Compound; Space group; Method; Remark; Energy relative to the composition-weighted average of MgHg₂Te₃ and MgCd₂Te₃ in their I4̄m2 forms [meV per atom]
Mg2Cd3HgTe6; C2; LAK; doubtful: it includes the strain energy of another functional's geometry; 1.311